DFT results

[rev-vdW-DF2] SSiTe in P21/c: average electron effective mass = 0.58 m0
[PBEsol] CoPdNi2 in Cm, neutral Ni-on-Co antisite, 36-atom cell: DOS within ~0.4 eV of EF = 1.256 states/eV per atom, spin polarisation of the electronic states near the Fermi level = -63.21 %, net magnetic moment of the simulation cell (spin only) = 28.46 Bohr magnetons, largest local spin magnetic moment μ_spin = 1.814 Bohr magnetons
[r2SCAN] marcasite-type nickel diselenide, copper dopant on a nickel site (CuNi), on 1 of 8 sublattice sites: ΔE_sub = 0.40 eV
[LDA] Al3CuFe2 in P4/mmm: DOS within ~0.2 eV of EF = 0.814 states/eV per atom, spin polarisation of the electronic states near the Fermi level = -24.88 %, largest local spin magnetic moment μ_spin = 0.204 Bohr magnetons
[PBEsol] MnFeSi4 in P4/mmm, Ga substituting for Si (next to 4 Mn and 1 Si), 1 in 36: ΔE_sub = 0.67 eV
[PBEsol] GaAlN2 in Pna21, (010) surface, 6.3 Å film: electron affinity = 3.59 eV
[SevenNet-0+D3(BJ) (machine-learned potential)] S2Se8Sn4Zr in Cm: bulk modulus K = 31 GPa
[HSEsol] Al2CuPt2Ti(110) surface in P2/m, 7.5 Å thick film (remark: doubtful: it includes the strain energy of another functional's geometry): surface energy = 1.35 J m-2
[HSE06] Al2CuMo in Cmmm, neutral missing aluminum atom (VAl), 32-atom cell, chemical potentials of the pure elements (remark: doubtful: it includes the strain energy of another functional's geometry): defect formation energy = 2.69 eV
[HISS] beta-diniobium carbide: calculated band-gap energy = 0.00 eV; vs experiment: NbC0.5 (alloy, orthorhombic): band gap 0 eV (a metal, no gap)
[r2SCAN] cubic double perovskite strontium aluminum tantalate, ruthenium dopant on a tantalum site (RuTa), on 1 of 4 sublattice sites: calculated maximum gap around the Fermi energy = 1.923 eV, calculated HOMO-LUMO gap = 1.581 eV
[HSE06] MgRhRuSi(110) surface in F-43m, 12.6 Å thick film (remark: doubtful): DOS within ~0.2 eV of EF = 0.293 states/eV per atom
[r2SCAN] NiSc, slab model of the (110) surface, ≈9-Å-thick layer: work function = 3.51 eV
[r2SCAN] Ga2Mo12NiPt in Fm-3: crystallographic density Dx = 10.66 g cm⁻³, ⟨dNN⟩ = 2.526 Å, lattice parameter along the a axis = 9.875 Å, mean Pt–neighbor distance (12 nearest neighbors) = 2.798 Å, mean Ni–neighbor distance (12 nearest neighbors) = 2.732 Å
[r2SCAN] Mo8W in I4/mmm, neutral oxygen in an interstitial position (O_i), 27-atom supercell: DOS within ~0.4 eV of EF = 0.609 states/eV per atom
[rVV10] Hf2Se10TaZr2 in P-3m1, neutral native hafnium interstitial (Hf_i), 45-atom cell, chemical potentials of the pure elements: defect formation energy = -0.38 eV